{"compound": "rhombohedral Np₃CaCs₃S₈", "space_group": "R-3m", "method": "r2SCAN+rVV10", "Js [T]": 0.25, "spin polarisation P(EF) [%]": 100}
{"compound": "tetragonal FeCuTeO₆", "space_group": "P4₂nm", "method": "r2SCAN+U", "Js [T]": 0.37}
{"compound": "FeIr2Al4", "space_group": "R-3m", "method": "r2SCAN", "Js [T]": 0.27, "spin polarisation P(EF) [%]": -44}
{"compound": "Rb2CrTiS4", "space_group": "Fddd", "method": "r2SCAN+rVV10", "Js [T]": 0.21}
{"compound": "Ra2LaIrO6", "space_group": "Fm-3m", "method": "r2SCAN", "Js [T]": 0.14, "spin polarisation P(EF) [%]": -100}
{"compound": "monoclinic U₃Cs₂Se₈", "space_group": "C2/m", "method": "r2SCAN+rVV10", "Js [T]": 0.047}
{"compound": "cubic CuYbK₂Cl₆", "space_group": "Fm-3m", "method": "r2SCAN+rVV10", "Js [T]": 0.045, "spin polarisation P(EF) [%]": -100}
{"compound": "tetragonal MgCa₂Si₂", "space_group": "P4/mbm", "method": "r2SCAN", "Js [T]": 0.052, "spin polarisation P(EF) [%]": 27}
{"compound": "cubic Rh₄Mn₃Hf", "space_group": "Im-3m", "method": "r2SCAN", "Js [T]": 1.34, "spin polarisation P(EF) [%]": 58}
{"compound": "rhombohedral Zr₄GdLa₃O₁₄", "space_group": "R-3m", "method": "r2SCAN", "Js [T]": 0.26}
{"compound": "tetragonal Mg₃₁CuO₃₂", "space_group": "P4/mmm", "method": "r2SCAN+U", "Js [T]": 0.020}
{"compound": "Ag6NiF12", "space_group": "R-3", "method": "r2SCAN+U", "Js [T]": 0.087, "spin polarisation P(EF) [%]": -100}
{"compound": "orthorhombic ZnBa₂Sb", "space_group": "Amm2", "method": "r2SCAN+rVV10", "Js [T]": 0.053, "spin polarisation P(EF) [%]": 18}
{"compound": "monoclinic VCuSrSe₃", "space_group": "P2₁/m", "method": "r2SCAN", "Js [T]": 0.18, "spin polarisation P(EF) [%]": 100}
{"compound": "tetragonal NpAg₃F₈", "space_group": "I4/mmm", "method": "r2SCAN+U", "Js [T]": 0.13, "spin polarisation P(EF) [%]": 100}
{"compound": "rhombohedral Fe₈Hf₃Ge", "space_group": "R3m", "method": "r2SCAN", "Js [T]": 1.10, "spin polarisation P(EF) [%]": -7}
{"compound": "monoclinic Fe₂TeSe₃", "space_group": "Pm", "method": "r2SCAN", "Js [T]": 0.001, "spin polarisation P(EF) [%]": -12}
{"compound": "triclinic C₂₆H₃₆MnN₂O₁₄", "space_group": "P-1", "method": "r2SCAN+rVV10", "Js [T]": 0.084}
{"compound": "triclinic MoAg₂CsBr₈", "space_group": "P-1", "method": "r2SCAN+U+rVV10", "Js [T]": 0.091}
{"compound": "CoRhIr2", "space_group": "I4/mmm", "method": "r2SCAN", "Js [T]": 0.58, "spin polarisation P(EF) [%]": -24}
{"compound": "HfNi6Ga6", "space_group": "Immm", "method": "r2SCAN", "Js [T]": 0.076, "spin polarisation P(EF) [%]": 25}
{"compound": "tetragonal AgSc₄", "space_group": "I4/mmm", "method": "r2SCAN", "Js [T]": 0.34, "spin polarisation P(EF) [%]": 9}
{"compound": "Rb2KNiBr6", "space_group": "P21/c", "method": "r2SCAN+U+rVV10", "Js [T]": 0.036}
{"compound": "rhombohedral Ni₃Mg", "space_group": "R-3m", "method": "r2SCAN", "Js [T]": 0.30, "spin polarisation P(EF) [%]": -45}
{"compound": "tetragonal Zn₅Mg₄Sc", "space_group": "P4/mmm", "method": "r2SCAN", "Js [T]": 0.025, "spin polarisation P(EF) [%]": 10}
{"compound": "triclinic NpAg₂BaBr₈", "space_group": "P-1", "method": "r2SCAN+rVV10", "Js [T]": 0.090}
{"compound": "triclinic V₅Sn₃Li₄O₁₆", "space_group": "P1", "method": "r2SCAN+U", "Js [T]": 0.35}
{"compound": "tetragonal Al₂Ni₉Nb", "space_group": "P4/mmm", "method": "r2SCAN", "Js [T]": 0.064, "spin polarisation P(EF) [%]": -75}
{"compound": "trigonal UPbTlCl₆", "space_group": "P-31c", "method": "r2SCAN+U", "Js [T]": 0.11}
{"compound": "Cu2Fe3P6TeO24", "space_group": "P1", "method": "r2SCAN+U", "Js [T]": 0.10, "spin polarisation P(EF) [%]": 100}
{"compound": "monoclinic VRb₃Cl₆", "space_group": "C2/c", "method": "r2SCAN+U+rVV10", "Js [T]": 0.082}
{"compound": "C28H28CuN2O8", "space_group": "P-1", "method": "r2SCAN+rVV10", "Js [T]": 0.019}